First-principles data

## In3GaTeSe3 (space group Pm)
LDA results
remark: doubtful: it relaxed to a cell whose proportions differ from the given one's by over 8%
formation energy: -0.39 eV/atom